First-principles data

CaO3Po in Pnma
functional: HSE06
calculated electronic band gap: 4.4 eV

TlZnCl3 in Pnma
functional: HSE06
calculated electronic band gap: 4.5 eV

ClLaO4Sb2 in P4/mmm
functional: r2SCAN
calculated electronic band gap: 1.0 eV

rock-salt CsF in Fm-3m
functional: HSE06
calculated electronic band gap: 7.4 eV
measured: band gap = 9.9 eV (rocksalt)

CaKP in P4/nmm
functional: HSE06
calculated electronic band gap: 2.5 eV

F4PdRb2 in C2/m
functional: HSE06
calculated electronic band gap: 4.4 eV

spinel MgO4Rh2
functional: r2SCAN
calculated electronic band gap: 1.6 eV

F8SnTh in Pm
functional: HSE06
calculated electronic band gap: 6.6 eV

As2K2Ni in Cmcm
functional: HSE06
calculated electronic band gap: 1.4 eV

NdMnSbO in P4/nmm
functional: r2SCAN
remark: 4f levels left out
calculated electronic band gap: 0.6 eV

Br16Cd3HgNa8 in Pm
functional: HSE06
calculated electronic band gap: 3.0 eV

CaN2Zr in R-3m
functional: HSE06
calculated electronic band gap: 1.4 eV

CdCsLaSe3 in Cmcm
functional: GW (G0W0@r2SCAN)
calculated electronic band gap: 3.5 eV

IrLi2Zn in F-43m
functional: r2SCAN
calculated electronic band gap: 0.0 eV

Cl3Mg3P in Pm-3m
functional: HSE06
calculated electronic band gap: 3.3 eV

Ti4Re2Hg in P4/nmm
functional: r2SCAN+rVV10
calculated electronic band gap: 0.0 eV